Calculated properties

amorphous SiO2 with 4.1 OH per nm², band of the C-C stretch of CH3 bonded to C (mixed with the N-C stretch of CH3 bonded to N; the higher in wavenumber of 2 such; one mode per cell) at the reacting site before the step (O)2Hf(NEtMe)2* + H2O → (O)2Hf(NEtMe)(OH)* + HNEtMe (earlier: Hf(NEtMe)4 binds at O-H and loses NEtMe as HNEtMe, then the grafted group loses NEtMe as HNEtMe to another O-H), 1.5 nm² cell by r2SCAN+rVV10 (remark: not checked against measurements; one small patch, and a learned potential made the glass) → infrared intensity per cell for polarization perpendicular to the surface 180 km/mol
AlCTa$_{2}$ (P6$_{3}$/mmc), vacancy-mediated bismuth diffusion, replacing aluminum, with an aluminum-site vacancy as its partner by RPBE on r2SCAN geometries (remark: the same calculation in r2SCAN missed its lab check; may not be converged with the cell's size; diffusion in real samples may be far faster) → activation energy for diffusion including the vacancy formation energy relative to bulk aluminum 2.86 eV
amorphous HfSiO4, reaction Hf-O + HBr → Hf-Br + H-O of one molecule with one Hf-O bond, at one 1.99 Å bond picked for a low transition state, with the attacked Hf bonded to 5 O, and the leaving O to 1 Si and 1 Hf at an angle of 109° to the bond by rev-vdW-DF2 on r2SCAN+rVV10 geometries (remark: not checked against measurements; a learned potential made the glass; the search is unsure in glasses with a metal) → encounter complex energy relative to the infinitely separated molecule and glass -0.41 eV
clean wurtzite ZnO(10$\bar{1}$0) surface, reaction SiCl3* → SiCl2* + Cl* (further dissociation; following Si2Cl6 → SiCl3* + SiCl3*; the grafted Si is bonded to one O of the surface; SiCl3 = trichlorosilyl), surface supercell of 1.34 nm² by ωB97M-V//r2SCAN+rVV10 (remark: not checked against measurements) → net energy change on reaction, ΔE -0.71 eV
GaInO$_{4}$Zn (R3m), Ti$_{In}$, ordered structure, +1 charge state by PBEsol (partly with r2SCAN force constants) + T-matrix (remark: not checked against measurements; the defect's scattering is probably a little low; a charged defect's resonance can depend on the cell's size; the real, disordered material conducts heat much less well) → frequency of the lowest phonon-scattering resonance, sharp or broad, determined from scattering phase shifts 2.4 THz
MgSe$_{2}$Zn (P$\bar{4}$m2), Fe$_{i}$, atomically ordered alloy by r2SCAN+rVV10 with HSE06 band edges (remark: a lower state may be missing; less sure for a partly filled d or f shell; the host's gap may be too narrow) → charge-state transition level (+1/+2) referenced to the VBM 1.15 eV, charge-state transition level (+1/+2) under the CBM 1.79 eV, charge-state transition level (0/+1) referenced to the VBM 2.63 eV, charge-state transition level (0/+1) under the CBM 0.31 eV
RhSi (Pnma), Li$_{Si}$ by RPBE on r2SCAN geometries (remark: not checked against measurements) → solution energy of Li relative to bulk Li and bulk Si 1.51 eV
m-Hf$_{0.5}$Zr$_{0.5}$O$_{2}$ ($\bar{1}$11) slab in vacuum (P21/c, 6 cation layers), Hf–Zr plane-alternated film, bare, 2 In_Hf and 1 V_O per cell of area 44 Å², dopants in the middle layers by PBEsol on r2SCAN+rVV10 geometries (remark: not checked against measurements) → E$_{sol}$ per In (bixbyite In$_{2}$O$_{3}$ → monoclinic HfO$_{2}$) 0.993 eV per In, absolute value of the change in the vacuum potential jump on dopant incorporation 0.13 eV
one F atom on freestanding h-BN monolayer with a Stone–Thrower–Wales defect, relaxed defect with distinct sides, one designated upper by transition-state theory on rev-vdW-DF2 on r2SCAN+rVV10 geometries (remark: not checked against measurements; bonds of the sheet break open; the atom heals the defect; rough, by a factor of ten or more; no tunnelling) → log10 of the hopping rate through the sheet in s⁻¹ from the landing site of a guest approaching from above, 25 °C -46.1, log10 of the hopping rate through the sheet in s⁻¹ from the landing site of a guest approaching from above, 400 °C -13.5
reaction Ni(CH$_{2}$CHCH$_{2}$)* + H* → Ni* + CH$_{3}$CHCH$_{2}$* on Ni(111) by optB88-vdW//rev-vdW-DF2 (remark: this method puts whole depositions too far uphill) → reaction energy E$_{rxn}$, non-interacting separate adsorbates 0.38 eV
hydroxylated α-Al$_{2}$O$_{3}$(0001) surface with 15.3 bridging OH groups per nm², band of the O-H stretch of OH bonded to two Al (one mode per cell) at the reacting site before the step O-SiMe3* + Al2Me6 → O-Al2Me5* + SiMe4 (earlier: SiMe3(NMe2) binds at O-H and loses NMe2 as HNMe2), simulation cell of 1.4 nm² by DFT-PBEsol (remark: not checked against measurements; rough, from few k-points) → in-plane IR intensity per cell (x + y) 4.6 km/mol
(01$\bar{1}$2) InF$_{3}$, ligand transfer F* + B(CH3)3 → CH3* + BF(CH3)2, which hands CH3 to a top In atom (originally bonded to 6 F), cell area 1.17 nm² by r2SCAN+rVV10 (remark: not checked against measurements) → energy of the most strongly bound state found relative to the separated reactants -1.08 eV, reaction energy from the most strongly bound state found to the separated products 1.13 eV